| crystal | case | method | remark | core-level Hf 4f7/2 binding-energy shift (relative to the substrate's own line) [eV] | initial-state part of the Hf 4f7/2 shift (relative to the substrate's own line) [eV] | final-state (screening) part of the Hf 4f7/2 shift (relative to the substrate's own line) [eV] |
|---|---|---|---|---|---|---|
| surface-fluorinated monoclinic HfO2(001) bearing 7.6 bridging fluorine atoms per square nanometer | surface Hf atom (bonded to 4 O and 2 F, and to Cl of the adsorbate; 1.1 Å below the adsorbate-free surface's top heavy atom) beside intact adsorbed Cl2, adsorbed at a surface density of 0.95 × 10¹⁴ per cm² | r2SCAN ΔSCF on r2SCAN+rVV10 geometries | its lab check passed, but had no case like this; one of several forms of this termination; the surface is metastable, as it has a lower form; less sure for a transition metal in a compound | 0.14 | -0.08 | 0.22 |